We ran r2SCAN+rVV10 on vanadium replacing Si in β-O7Si2Y2 (space group C2/m) (1/6 substitution) and found that its net spin moment of the cell is 1 μB and its largest spin moment on one atom is 0.774 μB. We ran AM05 on orthorhombic Al2Co3Hf3InIr3 (space group Imm2) and found that its density of states within about 0.4 eV of the Fermi level is 0.514 states/eV per atom, its spin polarisation near the Fermi level is 14.59 % and its largest spin moment on one atom is 0.900 μB. We ran MACE-MPA-0 (machine-learned potential) on tetragonal NiSi2YZn (space group I-4m2) (remark: without LO-TO splitting) and found that its top optical phonon is 435 cm⁻¹. We ran r2SCAN meta-GGA on monoclinic Ba2InMg6 (space group C2/m) and found that its energy of formation is -0.13 eV per atom. We ran r2SCAN meta-GGA on tetragonal Au3Ni(110) surface (space group P4/mmm) (d_slab = 8.2 Å) and found that its work function is 5.15 eV. When V_Te^{0} (site 1 of 3) in monoclinic ordered CdSe0.375Te0.625 (space group Cm) (32-atom cell, μ_i = μ_i(pure element)) is calculated with optB88-vdW (remark: doubtful: it includes the strain energy of another functional's geometry), the defect formation energy is 1.96 eV. When Y_Ta in theta-NTa (1/18 substitution) is calculated with DFT (PBEsol), the density of states within about 0.4 eV of the Fermi level is 0.244 states/eV per atom. We ran DFT (PBEsol) on Fe substituting for Cu in ZrCuSiP (space group P4/nmm) (1 in 8) and found that its spin polarisation near the Fermi level is -26.38 %, its net spin moment of the cell is 1.52 μB and its largest spin moment on one atom is 1.468 μB. When P_S (site 2 of 2) in rhombohedral C3NS4Y8 (space group R-3m) (1/8 substitution) is calculated with r2SCAN meta-GGA, the substitution energy is 1.73 eV. We ran DFT (PBEsol) on Mo_Ti^{0} in tetragonal Mo4Ta3Ti (space group P4/mmm) (32-atom cell, μ_i = μ_i(pure element)) and found that its defect formation energy is -0.20 eV. When a two-dimensional crystal of monoclinic Hf2Se5SnTe (space group Cm) (2 monolayers) is calculated with HSE06+D3, the mean distance to the nearest neighbour is 2.660 Å, the height between the outermost atoms is 9.877 Å and the mean spacing of the layers is 6.530 Å. We ran r2SCAN meta-GGA on HfNi2As2 (space group P-3m1) and found that its density of states within about 0.4 eV of the Fermi level is 0.581 states/eV per atom. When hexagonal Hf6Ti2Zr(10-10) surface (space group P6/mmm) (d_slab = 12.6 Å) is calculated with DFT (PBEsol), the density of states within about 0.2 eV of the Fermi level is 1.314 states/eV per atom. We ran DFT (PBEsol) on the (110) surface of Y8Al (space group I4/mmm) (14.8 Å film) and found that its work function is 3.06 eV. We ran r2SCAN meta-GGA on V_Sn^{0} in rhombohedral Ag3Mg4Sn (space group R-3m) (32-atom cell, μ_i = μ_i(pure element)) and found that its defect formation energy is 0.57 eV. When the (11-20) surface of La2Rh (space group R-3m) (4.2 Å film) is calculated with HSE06 hybrid DFT, the computed band gap is 0.00 eV. We ran HSE06 hybrid DFT on a slab model of the (10-10) surface of AuScSn (~8 Å thick, indexed on the ordered crystal's axes, outermost Au replaced by Cu) and found that its density of states within about 0.2 eV of the Fermi level is 0.394 states/eV per atom. We ran HSE06 hybrid DFT on V_Sb^{0} (site 4 of 4) in tetragonal AlIn6Sb7 (space group I-4m2) (28-atom cell, μ_i = μ_i(pure element)) (remark: doubtful: it includes the strain energy of another functional's geometry) and found that its defect formation energy is 2.45 eV. When tetragonal Al3Ti2 (space group I4/mmm) is calculated with DFT (PBEsol), the bulk modulus is 100 GPa. When cubic CoMnRhZn(110) surface (space group F-43m) (d_slab = 8.2 Å) is calculated with DFT (PBEsol) (remark: doubtful), the density of states within about 0.2 eV of the Fermi level is 1.169 states/eV per atom, the spin polarisation near the Fermi level is 39.67 % and the largest spin moment on one atom is 3.468 μB. We ran HSE12 on hexagonal BiN2SnTi4(11-20) surface (space group P-6m2) (d_slab = 6.4 Å) and found that its computed band gap is 0.00 eV. We ran r2SCAN meta-GGA on H substituting for O (site 1 of 2) in MgMn2SnO6 (space group R3) (1 in 24) and found that its net spin moment of the cell is 33 μB and its largest spin moment on one atom is 4.135 μB. We ran PET-OMAD-S (machine-learned potential) on trigonal HfNbTa (space group P3m1) and found that its lowest optical phonon at the zone centre (negative if imaginary) is 83.94 cm⁻¹. We ran HSE06 hybrid DFT on V_O^{0} in cubic O6Sr2TaTi (space group Fm-3m) (30-site supercell) and found that its density of states within about 0.4 eV of the Fermi level is 0.239 states/eV per atom.